## ordered W0.5Mo0.5Te2 (space group P-6m2), -0.5% biaxial strain in the (0001) plane
LDA results
energy difference ΔE with respect to the unstrained lattice: 0.713 meV atom⁻¹
mean biaxial stress (tension positive): -0.871 GPa

## h-BN (space group P63/mmc), +3.6% shear strain between [1-100] and [11-20]
GFN1-xTB (tight binding) results
energy difference ΔE with respect to the unstrained lattice: 11.21 meV atom⁻¹
shear component of the stress tensor: 10.86 GPa

## ordered Sn0.25Ge0.25Si0.5O2 (space group Cmm2), -3% biaxial strain in the (001) plane, other dimensions held
MACE-MPA-0 (machine-learned potential) results
energy difference ΔE with respect to the unstrained lattice: 29.12 meV atom⁻¹
mean biaxial stress (tension positive): -17.93 GPa

## TiO2(B) (space group C2/m), +3% biaxial strain in the (001) plane, other dimensions held
PET-OMat-S (machine-learned potential) results
energy difference ΔE with respect to the unstrained lattice: 27.12 meV atom⁻¹
mean biaxial stress (tension positive): 10.83 GPa

## Al3As2Sb (space group I-4m2), +2% biaxial strain in the (001) plane, other dimensions held
PBE results
energy difference ΔE with respect to the unstrained lattice: 8.371 meV atom⁻¹
mean biaxial stress (tension positive): 2.510 GPa

## Sn6SSe3Te2 (space group C2/m), -1.2% biaxial strain in the (001) plane
PBEsol results
energy difference ΔE with respect to the unstrained lattice: 2.204 meV atom⁻¹
mean biaxial stress (tension positive): -1.086 GPa

## Cs2PtI6 (space group Fm-3m), +2.4% biaxial strain in the (001) plane, other dimensions held
r²SCAN results
energy difference ΔE with respect to the unstrained lattice: 2.972 meV atom⁻¹
mean biaxial stress (tension positive): 0.460 GPa

## PtNi3 (space group Pmmm), +1.6% uniaxial strain along [010]
PET-OMat-S (machine-learned potential) results
energy difference ΔE with respect to the unstrained lattice: 1.296 meV atom⁻¹
σ_uniaxial (tensile > 0): 2.192 GPa